First-principles data

crystal & symmetry & case & method & remark & result & lab value \\
\hline
berndtite (stannic sulfide) & P-3m1 & 2D slab, N = 4 layers & PBE+D3(BJ) & - & VBM depth below vacuum 6.63 eV & SnS2 (P-3m1): ionisation energy 6.44 eV (single crystal, 300 K, slight surface contamination, possible band bending, XPS) \\
PbCdTe2(11-20) slab & R-3m & slab thickness = 8.8 Å & PBEsol & - & CBM depth below vacuum 4.24 eV & - \\
ordered ZrIn1.5Al1.5 & P-4m2 & neutral Al-on-In antisite (next to 4 Al, 4 In and 4 Zr), 32 atoms per supercell & PBEsol & - & average DOS within approximately ±0.4 eV of the Fermi level 0.486 states/eV per atom & - \\
beta-nickel diarsenide & - & Mn replacing Ni, doped with 12.5% manganese & PBE & - & average DOS within approximately ±0.4 eV of the Fermi level 0.325 states/eV per atom; spin polarization around the Fermi energy -3.44 %; M_tot per cell 0.999 Bohr magnetons; highest spin magnetic moment among all atomic sites 1.442 Bohr magnetons & - \\
Al3PAsSb(11-20) slab & P3m1 & slab thickness = 8.2 Å & HSE06+D3(BJ) & - & CBM depth below vacuum 4.02 eV & - \\
In4P2AsSb & Cm & (010) surface, 8.7 Å film & r2SCAN & - & calculated band gap 1.23 eV & - \\
KNa4Ba & P-6m2 & Hf substituting for Na (site 1 of 3), 4.17% Hf & PBEsol & - & a-axis lattice constant 7.121 Å; unit-cell parameter c 11.82 Å; average distance from the dopant site to its 6 nearest neighbors 3.542 Å; change in cell volume per atom -2.824 % & - \\
Fe3Co2Ni & Cmmm & - & PBEsol & - & average DOS within approximately ±0.2 eV of the Fermi level 0.924 states/eV per atom; spin polarization around the Fermi energy -70.71 %; highest spin magnetic moment among all atomic sites 2.681 Bohr magnetons & - \\
ordered Mg0.5Zn0.5O & Pm & Sb replacing Mg (site 3 of 3), 1-in-6 replacement & PBE+U & - & calculated maximum bandgap in the neighbourhood of the Fermi energy 1.396 eV; calculated ε(lowest unoccupied) − ε(highest occupied) 0.000 eV & Mg0.5Zn0.5O (alloy): band gap 4.5 eV (film) \\
scheelite-type strontium molybdate(VI) & I41/a & (001) surface plane, slab thickness = 6.1 Å & LDA & - & VBM depth below vacuum 7.08 eV & - \\
hexagonal dilithium peroxide(11-20) slab & P63/mmc & slab thickness = 6.3 Å & PW91 & doubtful: it includes the strain energy of another functional's geometry & surface energy 0.98 J/m2 & - \\
TiSi & - & (100) film, about 7 Å thick, with Zr for the outermost Ti & PBEsol & - & E_vac − E_F 3.64 eV & - \\
InB5Al2N8 & I-4m2 & neutral In-on-Al antisite, 32 atoms per supercell & LDA & - & calculated maximum bandgap in the neighbourhood of the Fermi energy 2.625 eV; calculated ε(lowest unoccupied) − ε(highest occupied) 2.625 eV & - \\
Mg2PbO4 & Fd-3m & - & LDA & - & enthalpy of formation -2.15 eV atom⁻¹ & - \\
Ni3Al4 & C2/m & (110) surface, 10.8 Å film & PBE & - & E_vac − E_F 4.39 eV & - \\
MoPt2-type VNi2(001) slab & - & slab thickness = 3.7 Å & MACE-MPA-0 (machine-learned potential) & - & surface energy 2.54 J/m2 & - \\